Computed values

K3DySb2O6 (No. 164) was studied in r²SCAN, where its E_f equals -2.19 eV per atom.